{"formula": "La2MgRuC", "sg": "P4/mmm", "xc": "r2SCAN meta-GGA", "interband contribution to ε2 at 0.5 eV": 29, "interband contribution to ε2 at 0.75 eV": 39, "interband contribution to ε2 at 1 eV": 28, "interband contribution to ε2 at 1.25 eV": 25, "interband contribution to ε2 at 1.5 eV": 29, "interband contribution to ε2 at 2 eV": 15}
{"formula": "SrRh2SnSb", "sg": "P4/nmm", "xc": "r2SCAN meta-GGA", "interband contribution to ε2 at 0.5 eV": 41, "interband contribution to ε2 at 0.75 eV": 41, "interband contribution to ε2 at 1 eV": 39, "interband contribution to ε2 at 1.25 eV": 27, "interband contribution to ε2 at 1.5 eV": 21, "interband contribution to ε2 at 2 eV": 11}
{"formula": "ordered CaPd2Ge1.5Si0.5", "sg": "P-4m2", "xc": "r2SCAN meta-GGA", "interband contribution to ε2 at 3 eV": 4.4, "interband contribution to ε2 at 5 eV": 6.8}
{"formula": "YbCo2Si2", "sg": "I4/mmm", "xc": "r2SCAN meta-GGA", "interband contribution to ε2 at 3 eV": 9.6, "interband contribution to ε2 at 5 eV": 6.0}
{"formula": "Ti2NbGe", "sg": "P4/mmm", "xc": "r2SCAN meta-GGA", "interband contribution to ε2 at 3 eV": 17, "interband contribution to ε2 at 5 eV": 13}
{"formula": "Pu5Ir3", "sg": "I4/mcm", "xc": "r2SCAN meta-GGA", "interband contribution to ε2 at 0.5 eV": 76, "interband contribution to ε2 at 0.75 eV": 59, "interband contribution to ε2 at 1 eV": 53, "interband contribution to ε2 at 1.25 eV": 42, "interband contribution to ε2 at 1.5 eV": 36, "interband contribution to ε2 at 2 eV": 27}
{"formula": "YZr2Ga2", "sg": "P4/mbm", "xc": "r2SCAN meta-GGA", "interband contribution to ε2 at 3 eV": 11, "interband contribution to ε2 at 5 eV": 7.7}
{"formula": "Sc4AlGeN2", "sg": "P-6m2", "xc": "r2SCAN meta-GGA", "interband contribution to ε2 at 3 eV": 9.0, "interband contribution to ε2 at 5 eV": 7.6}
{"formula": "Pt5Zn2Ge", "sg": "Pbam", "xc": "r2SCAN meta-GGA", "interband contribution to ε2 at 3 eV": 12, "interband contribution to ε2 at 5 eV": 7.4}
{"formula": "Mg4AgAl", "sg": "I422", "xc": "r2SCAN meta-GGA", "interband contribution to ε2 at 3 eV": 5.9, "interband contribution to ε2 at 5 eV": 1.3}
{"formula": "Zr3TaRu4", "sg": "R-3m", "xc": "r2SCAN meta-GGA", "interband contribution to ε2 at 0.5 eV": 56, "interband contribution to ε2 at 0.75 eV": 37, "interband contribution to ε2 at 1 eV": 28, "interband contribution to ε2 at 1.25 eV": 26, "interband contribution to ε2 at 1.5 eV": 21, "interband contribution to ε2 at 2 eV": 22}
{"formula": "Ba2Pd6CuP", "sg": "R-3m", "xc": "r2SCAN meta-GGA", "interband contribution to ε2 at 0.5 eV": 46, "interband contribution to ε2 at 0.75 eV": 30, "interband contribution to ε2 at 1 eV": 33, "interband contribution to ε2 at 1.25 eV": 34, "interband contribution to ε2 at 1.5 eV": 24, "interband contribution to ε2 at 2 eV": 12}
{"formula": "Ca3Pa2ZrN6", "sg": "C2/m", "xc": "r2SCAN meta-GGA", "interband contribution to ε2 at 0.5 eV": 14, "interband contribution to ε2 at 0.75 eV": 6.2, "interband contribution to ε2 at 1 eV": 5.9, "interband contribution to ε2 at 1.25 eV": 6.9, "interband contribution to ε2 at 1.5 eV": 3.3, "interband contribution to ε2 at 2 eV": 1.6}
{"formula": "LiCu2Si", "sg": "Fm-3m", "xc": "r2SCAN meta-GGA", "interband contribution to ε2 at 0.5 eV": 24, "interband contribution to ε2 at 0.75 eV": 13, "interband contribution to ε2 at 1 eV": 2.9, "interband contribution to ε2 at 1.25 eV": 1.0, "interband contribution to ε2 at 1.5 eV": 0.45, "interband contribution to ε2 at 2 eV": 1.2}
{"formula": "ZrPd7", "sg": "I4/mmm", "xc": "r2SCAN meta-GGA", "interband contribution to ε2 at 0.5 eV": 49, "interband contribution to ε2 at 0.75 eV": 33, "interband contribution to ε2 at 1 eV": 40, "interband contribution to ε2 at 1.25 eV": 38, "interband contribution to ε2 at 1.5 eV": 34, "interband contribution to ε2 at 2 eV": 32}
{"formula": "NbCo9Al2", "sg": "P4/mmm", "xc": "r2SCAN meta-GGA", "interband contribution to ε2 at 3 eV": 18, "interband contribution to ε2 at 5 eV": 6.8}
{"formula": "Au3InGaSn", "sg": "P21/m", "xc": "r2SCAN meta-GGA", "interband contribution to ε2 at 3 eV": 8.3, "interband contribution to ε2 at 5 eV": 4.0}
{"formula": "La3MgIn2", "sg": "P-3m1", "xc": "r2SCAN meta-GGA", "interband contribution to ε2 at 0.5 eV": 40, "interband contribution to ε2 at 0.75 eV": 29, "interband contribution to ε2 at 1 eV": 37, "interband contribution to ε2 at 1.25 eV": 36, "interband contribution to ε2 at 1.5 eV": 31, "interband contribution to ε2 at 2 eV": 23}
{"formula": "Nb3V2W4", "sg": "P-3m1", "xc": "r2SCAN meta-GGA", "interband contribution to ε2 at 0.5 eV": 92, "interband contribution to ε2 at 0.75 eV": 46, "interband contribution to ε2 at 1 eV": 31, "interband contribution to ε2 at 1.25 eV": 25, "interband contribution to ε2 at 1.5 eV": 26, "interband contribution to ε2 at 2 eV": 26}
{"formula": "CaZnSi2", "sg": "Cmcm", "xc": "r2SCAN meta-GGA", "interband contribution to ε2 at 3 eV": 17, "interband contribution to ε2 at 5 eV": 8.1}
{"formula": "V5Ru4Ir", "sg": "P4/mmm", "xc": "r2SCAN meta-GGA", "interband contribution to ε2 at 3 eV": 34, "interband contribution to ε2 at 5 eV": 12}
{"formula": "Pd5AlSn", "sg": "P4/mmm", "xc": "r2SCAN meta-GGA", "interband contribution to ε2 at 0.5 eV": 20, "interband contribution to ε2 at 0.75 eV": 28, "interband contribution to ε2 at 1 eV": 51, "interband contribution to ε2 at 1.25 eV": 40, "interband contribution to ε2 at 1.5 eV": 24, "interband contribution to ε2 at 2 eV": 15}
{"formula": "CoPt3", "sg": "Cmmm", "xc": "r2SCAN meta-GGA", "interband contribution to ε2 at 0.5 eV": 73, "interband contribution to ε2 at 0.75 eV": 56, "interband contribution to ε2 at 1 eV": 59, "interband contribution to ε2 at 1.25 eV": 47, "interband contribution to ε2 at 1.5 eV": 35, "interband contribution to ε2 at 2 eV": 23}
{"formula": "Y3Ni2", "sg": "Cmmm", "xc": "r2SCAN meta-GGA", "interband contribution to ε2 at 0.5 eV": 54, "interband contribution to ε2 at 0.75 eV": 39, "interband contribution to ε2 at 1 eV": 30, "interband contribution to ε2 at 1.25 eV": 26, "interband contribution to ε2 at 1.5 eV": 23, "interband contribution to ε2 at 2 eV": 18}